Within r2SCAN, oxygen vacancy near the a-La2O3/a-SiO2 interface (0.5 Å from interface 1 on the amorphous La2O3 side) (remark: one site in one model; a metastable level in HSE06; a nearby site is lower; a lower state of another sort isn't counted; includes a wider rearrangement of the stack; a lower structure may be missing; the same calculation in HSE06 missed its lab check) is found to have an Et − Ev (+2/+1), a-La2O3 of 2.74 eV.